Calculated properties

compound & symmetry & case & functional & residual resistivity [μΩ cm] & residual resistivity per defect concentration [μΩ cm per % of sites] \\
\hline
Al3Sc & Pm-3m & randomly placed Mo atoms on Sc sites, 12.0 per 100 lattice sites, or 48% of the Sc sites, atoms at rest, averaged over directions & r2SCAN + Kubo-Greenwood on PBEsol geometries & 120 & 10 \\
CuAl$_{2}$ & No. 140 & niobium atoms randomly occupying aluminum lattice sites, 11.9 defects per 100 lattice sites, i.e. 18% of the Al sublattice, static lattice, directionally averaged & PBEsol + Kubo-Greenwood & 120 & 10 \\